Calculated properties

CaCd2Sb2 (P-3m1) (external pressure of 2 GPa) was studied in M06-HF, where its theoretical minimum direct band gap equals 5.552 eV.